DFT results

- LuScNb$_{2}$O$_{8}$ in Cm: PBEsol Debye temperature from elastic constants 412.1 K
- In$_{2}$Ga$_{3}$As$_{5}$ in Imm2: GFN1-xTB (tight binding) Debye temperature from elastic constants 240.1 K
- TlSnBr$_{3}$ in R$\bar{3}$: rVV10 Debye temperature from elastic constants 49.89 K
- TaNi$_{5}$ in C2/m: PBEsol Debye temperature from elastic constants 428.0 K
- Mg4CdS5 in R3m: PBEsol Debye temperature from elastic constants 305.8 K
- RbAgS in P63/mmc: GAM Debye temperature from elastic constants 206.1 K
- NaZrPO5 in C2/c: PBEsol Debye temperature from elastic constants 378.0 K
- Li$_{4}$BaP$_{2}$ in R$\bar{3}$m: PBEsol Debye temperature from elastic constants 418.5 K
- KSnAs in P3m1: HSE06 Debye temperature from elastic constants 208.8 K
- ZnTiO$_{3}$ in Cmc2$_{1}$: PET-MAD-S 1.6 (machine-learned potential) Debye temperature from elastic constants 578.5 K
- NbPtZn in P$\bar{6}$m2: PBEsol Debye temperature from elastic constants 370.5 K
- PtPd$_{5}$GeSi$_{2}$ in Amm2: PBEsol Debye temperature from elastic constants 300.3 K
- SrCaO$_{2}$ in R$\bar{3}$m: vdW-DF-C09 Debye temperature from elastic constants 545.7 K
- NiCuAl2 in P3m1: PBEsol Debye temperature from elastic constants 411.4 K
- HfTiInAl in P4mm: HSE06 Debye temperature from elastic constants 362.9 K
- Cd$_{4}$ZnSe$_{2}$Te$_{3}$ in Imm2: PBEsol Debye temperature from elastic constants 179.1 K, hole effective mass m$_{h}$* harmonically averaged over directions 0.153 m_0